Calculated properties

compound  space group  case  method  remark  result
Hf<sub>3</sub>Y<sub>4</sub>O<sub>12</sub>  #2  Hf<sub>Y</sub>, 2i site, fractional coordinates 0.11, 0.13, 0.4, growth regime where this defect forms most readily  r2SCAN with HSE06 band edges  -  defect formation enthalpy with the Fermi energy at midgap -1.23 eV
KV<sub>2</sub>P<sub>4</sub>O<sub>14</sub>  #2  -  HSE06  -  highest V on-site moment magnitude within atom-centered spheres 1.52 μB
SnRhRuHf  #119  99Ru Mössbauer spectrum  r2SCAN  -  isomer shift (IS) at the Ru site relative to Ru metal -0.49 mm/s; signed quadrupole coupling constant (QCC) of Ru 0.07 mm/s; V<sub>zz</sub> at the Ru nucleus 0.93 ×10²¹ V/m²; Ru quadrupolar asymmetry parameter η<sub>Q</sub> 0.00
Sr<sub>4</sub>Sb<sub>2</sub>N  #139  -  r2SCAN with spin–orbit coupling  -  magnetocrystalline anisotropy constant 0.13 MJ/m³; MCA energy 0.17 meV per magnetic atom
AlF₆HgK  P3̄1c, no. 163  -  r2SCAN  -  V<sub>zz</sub> at the Hg nucleus 17.6 ×10²¹ V/m²; Hg quadrupolar asymmetry parameter η<sub>Q</sub> 0.00
GaAs  -  Ga<sub>As</sub>–Se<sub>As</sub> center  r2SCAN  -  transition level ε(+1/0) measured from the VBM 0.04 eV; acceptor ionization energy (0/−1) 0.30 eV
HgCeRbTe<sub>3</sub>  #63  -  r2SCAN+rVV10  -  magnitude of the Hg quadrupole coupling constant 130 MHz; highest ν<sub>NQR</sub>(Hg) 66.9 MHz
InZnIrCa  #12  -  r2SCAN  -  magnitude of the Ir quadrupole coupling constant 106 MHz; highest ν<sub>NQR</sub>(Ir) 54.0 MHz
CaH<sub>2</sub>F<sub>4</sub>  #70  mobile holes (h⁺)  HSE06 with spin–orbit coupling  The holes are so heavy that they may hop rather than move in bands, which the calculation assumes  S (600 K, doping 1e+18 cm⁻³) 864 uV/K; S (600 K, doping 1e+19 cm⁻³) 666 uV/K; S (600 K, doping 1e+20 cm⁻³) 468 uV/K; S (600 K, doping 1e+21 cm⁻³) 277 uV/K
InGaAs<sub>2</sub> (001)–Nb<sub>2</sub>Se<sub>3</sub> interface  -  -  r2SCAN with HSE06 band edges  this method failed its lab check  n-type barrier height -0.02 eV; p-type barrier height 0.54 eV
Zr2MnAl3  P63/mmc  -  r2SCAN  -  Néel transition temperature 104 K; mean-field ordering temperature 304 K; θ<sub>CW</sub> -613 K; magnon bandwidth 96 meV; fastest spin-wave speed 44 km s⁻¹; slowest spin-wave velocity v<sub>sw</sub> 15 km s⁻¹
In<sub>3</sub>PO<sub>4</sub>  #173  F<sub>O</sub>, Wyckoff site 6c, atomic coordinates 0.13, 0.55, 0.62  HSE06  -  transition level ε(+1/−1) measured from the VBM 0.73 eV; transition level ε(+1/−1) measured down from the CBM 0.46 eV